Simulation summary

crystal, symmetry, system, functional, remark, defect formation enthalpy ΔHf [eV]
Mn4C, "Pm-3m, no. 221", "neutral V(Mn) (12-fold site), 40-atom cell, C-rich growth conditions", hybrid DFT (HSE06), doubtful: it includes the strain energy of another functional's geometry, 1.0
VTi9Si6, "P312, no. 149", "neutral O(i), 32-atom host supercell, chemical potentials taken from the elemental phases", hybrid DFT (HSE06), doubtful: it includes the strain energy of another functional's geometry, -5.3
SnRh6W, "P4/mmm, no. 123", "neutral V(Rh) (next to 8 Rh and 4 Sn), 32-atom host supercell, chemical potentials taken from the elemental phases", PET-MAD-S 1.6 (machine-learned potential), -, 1.6
In5Al3N8, Pm, "neutral In vacancy (site 2 of 4), 32-atom cell, from the pure elements", DFT (LDA), doubtful: it includes the strain energy of another functional's geometry, 6.7